First-principles data

SrAl2HfO6 [Imm2] was studied in HSEsol, where its calculated energy gap equals 5.5 eV.

Within GFN1-xTB (tight binding), monoclinic GeSi5N8 [Pm, monoclinic] (-2.4% (010) biaxial strain, out-of-plane dimension fixed) is found to have a calculated energy gap of 4.6 eV.

triclinic Zn4SiGe3N8 [P1, triclinic] was studied in PBE0@PBE, where its calculated energy gap equals 4.1 eV.

tetragonal Ba2TiSnO6 [P4/mmm, tetragonal] was studied in PBE0, where its calculated energy gap equals 4.8 eV.